Simulation summary

| Crystal | Space group | Case | Method | Remark | Result | expt. |
|---|---|---|---|---|---|---|
| orthorhombic La2CuC | Immm | - | mBEEF | doubtful: it includes the strain energy of another functional's geometry | ΔE_f -0.13 eV/atom | - |
| orthorhombic BaScAgS2Se | Cmcm | under an applied pressure of 2 GPa | PBEsol | - | frequency of the lowest Γ-point optical mode (negative values denote imaginary frequencies) 44.58 1/cm | - |
| LiPd2Ni9 | P-3m1 | - | PET-OMat-S (machine-learned potential) | - | ΔE_f 0.01 eV/atom | - |
| tetragonal Ti4PtLi | P4/mmm | (110)-plane biaxial strain: -2.4% | HSE06 | - | theoretical band-gap energy 0.00 eV | - |
| cubic MoNbV4 | F-43m | - | PBEsol | - | G_Hill 70.46 GPa; Hill Young's modulus E_H 190.6 GPa; elastic stiffness coefficient c11 305.2 GPa; elastic stiffness coefficient c12 170.1 GPa; elastic stiffness coefficient c44 72.46 GPa; isotropically averaged Drude plasma energy 3.450 eV | - |
| chalcopyrite copper gallium diselenide | - | (110)-plane biaxial strain: +1.5% | HSEsol | - | theoretical band-gap energy 1.34 eV | unstrained CuGaSe2 (chalcopyrite, I-42d): band gap = 1.68 eV |
| trigonal InGa2PAs2 | P3m1 | - | HISS+SOC | - | theoretical band-gap energy 1.06 eV | - |
| Sc2TiZn6 | P6/mmm | - | HSE06 | - | magnetic moment 0.16 μB/atom | - |
| ScCoZn | Imma | - | PBEsol | - | frequency of the lowest Γ-point optical mode (negative values denote imaginary frequencies) 73.56 1/cm | - |
| orthorhombic Rb2CdFCl3 | Immm | - | SevenNet-l3i5 (machine-learned potential) | - | ΔE_f -1.88 eV/atom | - |
| trigonal AsP | P-3m1 | under an applied pressure of 2 GPa | HSE06+D3(BJ) | without LO-TO splitting | ω_max(Γ) 444 1/cm | - |
| LaAuO | P4/nmm | - | HISS | - | theoretical smallest direct gap 0.696 eV; orientationally averaged effective hole mass (harmonic average) 0.564 m_e; G_Hill 23.65 GPa; Hill Young's modulus E_H 64.37 GPa; elastic stiffness coefficient c11 129.2 GPa; elastic stiffness coefficient c12 49.70 GPa | - |
| trigonal SnInAsSe | P3m1 | - | r²SCAN+D3(BJ) | - | a 4.058 angstrom; unit cell dimension c 8.194 angstrom; density 5.505 g/cm^3; mean nearest-neighbour distance 2.643 angstrom | - |
| orthorhombic Li4CuNBrCl | Imm2 | - | r2SCAN | - | cell volume per atom 16.4 Å^3/atom | - |
| trigonal Nb4V2Mo3 | P-3m1 | - | MACE-MPA-0 (machine-learned potential) | without LO-TO splitting | ω_max(Γ) 241 1/cm | - |
| rhombohedral V3Mo2 | R-3m | uniaxially strained by -0.75% along [0001] | r2SCAN | - | average strain perpendicular to the loading direction 0.292 % | - |
| Pt2CoAl3 | P4/mmm | - | HSE06 | - | cell volume per atom 13.3 Å^3/atom | - |
| rhombohedral HgZn4S3Se2 | R3m | - | PBEsol | - | frequency of the lowest Γ-point optical mode (negative values denote imaginary frequencies) 21.98 1/cm | - |
| tetragonal Ti4CuHg3 | I4/mmm | - | HSE06 | - | spin polarisation near the Fermi level 5.76 %; Γ-point frequency of the computational cell's topmost phonon branch 247.3 1/cm; maximum atom-resolved spin moment 1.025 μB | - |
| Na3TeO3F3 | R3 | at 12 GPa | PBEsol | - | frequency of the lowest Γ-point optical mode (negative values denote imaginary frequencies) 144.8 1/cm | - |
| cubic Fr2BaSrF6 | Fm-3m | (111)-plane biaxial strain: +2% | HSE06 | doubtful: two programs disagree under PBEsol | d_min(Fr–first shell) 3.446 angstrom | - |
| rhombohedral Mg2Cd3S5 | R3m | (0001)-plane biaxial strain: +1.5% | PBEsol | - | frequency of the lowest Γ-point optical mode (negative values denote imaginary frequencies) 31.24 1/cm; average high-frequency dielectric constant 5.355; isotropically averaged refractive index n(λ → ∞) 2.314; birefringence Δn (n_e − n_o) -0.047 | - |
| In2Se5S | P1 | +2% uniaxial strain along [001] | r²SCAN+D3(BJ) | - | E(ε) − E(0) 0.943 meV per atom; uniaxial tensile stress (negative in compression) 0.534 GPa | - |
| monoclinic PbSn2ZnS4 | Cm | - | HSE06 | - | cell volume per atom 25.8 Å^3/atom | - |
| trigonal ScAlN2 | P3m1 | (0001)-plane biaxial strain: -1.6% | r2SCAN | - | E(ε) − E(0) 5.696 meV per atom; average in-plane normal stress (+ tensile, − compressive) -4.571 GPa | - |
| monoclinic Sr2Li2HfSe5 | C2/m | (001)-plane biaxial strain: -1.5% | PBEsol | - | frequency of the lowest Γ-point optical mode (negative values denote imaginary frequencies) 41.68 1/cm | - |
| orthorhombic Ti3Mo5 | Fmmm | - | PBEsol | - | cell volume per atom 15.3 Å^3/atom | - |
| trigonal TiSiC2 | P3m1 | - | HSE06 | - | theoretical smallest direct gap 1.728 eV | - |
| trigonal CrHfAs2 | P-3m1 | (0001)-plane biaxial strain: +1% | HSEsol | - | mean density of states in a window of roughly ±0.4 eV centred on E_F 0.335 states/eV per atom; maximum atom-resolved spin moment 3.313 μB; E(ε) − E(0) 2.236 meV per atom; average in-plane normal stress (+ tensile, − compressive) 1.934 GPa | - |
| V6PtMg | Pm-3 | - | r²SCAN+D3(BJ) | - | ΔE_f -0.06 eV/atom | - |
| double perovskite barium zinc tungstate | - | +3.6% (110) biaxial strain, out-of-plane dimension fixed | r²SCAN+SOC | - | E(ε) − E(0) 32.43 meV per atom; average in-plane normal stress (+ tensile, − compressive) 9.786 GPa | - |
| orthorhombic Cs2SnBrCl3I2 | Fmm2 | (100)-plane biaxial strain: +2% | r2SCAN | - | theoretical band-gap energy 1.47 eV | - |